Computed values

compound, system, functional, remark, result
amorphous oxide of In and Zn in the atomic ratio 1:5, "Zn atom (bonded to 4 O; 3.32 Å from the defect) at interstitial H (charge -1; as H on metal; nearest metals Zn at 1.6 Å, Zn at 1.7 Å, Zn at 2.4 Å, Zn at 2.5 Å and In at 3.1 Å)", LAK on r2SCAN geometries, "such values missed their lab check; a learned potential made the glass; usually not the lowest form at this charge; the sign means little, as η is near 1", ⁶⁷Zn quadrupolar coupling constant C_Q 25.8 MHz
amorphous indium gallium zinc oxide with an atomic ratio of In:Ga:Zn = 1:3:6, "Zn atom (bonded to 4 O; 3.93 Å from the defect) at an O vacancy with one H 3.6 Å away (charge -1; as H on metal; the missing O was bonded to 4 Zn; the metals nearest to the vacant site are Zn at 1.6 Å, In at 1.6 Å, Zn at 1.9 Å, Zn at 3.3 Å and Zn at 3.5 Å)", r²SCAN, "such values missed their lab check; a learned potential made the glass; metals trap two of the electrons, and in HSE06 such forms are almost never as stable as charge +1", ⁶⁷Zn quadrupolar coupling constant C_Q 26.9 MHz; quadrupolar asymmetry 0.57
amorphous oxide of In and Zn in the atomic ratio 2:1, "Zn atom (neighbours O at 1.93, 2.04 and 2.11 Å; H at 1.70 Å; nearest metal Zn at 2.73 Å; 1.7 Å from the defect) at an O vacancy holding one H (charge +1; as H on metal; the missing O was bonded to 1 In and 2 Zn; nearest metals Zn at 1.9 Å, In at 1.9 Å, Zn at 2.4 Å, In at 3.4 Å and In at 3.5 Å)", r²SCAN, such values missed their lab check; a learned potential made the glass, ⁶⁷Zn quadrupolar coupling constant C_Q 19.7 MHz; quadrupolar asymmetry 0.62
amorphous indium gallium zinc oxide with an atomic ratio of In:Ga:Zn = 3:1:1, "Zn atom (bonded to 4 O at 1.96 to 2.00 Å), pristine, quenched model 8", r²SCAN, such values missed their lab check; a learned potential made the glass, ⁶⁷Zn quadrupolar coupling constant C_Q 13.2 MHz; quadrupolar asymmetry 0.14